compound; space group; case; theory; nearest-neighbour Sr–As distance, charge state 0 [angstrom]; magnitude of the Sr displacement from its lattice site for defect charge 0 [angstrom]; nearest-neighbour Sr–As distance, charge state -1 [angstrom]; magnitude of the Sr displacement from its lattice site for defect charge -1 [angstrom]
luzonite Ga3AlAs4; -; Sr(Ga), ordered alloy; DD-RSH-CAM; 2.85; 0.54; 2.86; 0.57
In3AlAs4; P-43m, no. 215; Sr(In), ordered alloy; r²SCAN+rVV10; 2.90; 0.45; 2.89; 0.06